Simulation summary

With GGA-PBEsol, we obtain for a neutral Bi-on-Cd antisite (next to 6 S) in CdBiS2Cl (C2/m) (30-atom cell) (remark: doubtful) a cell spin magnetic moment of 0.500 μB and a maximum atom-resolved spin moment of 0.099 μB.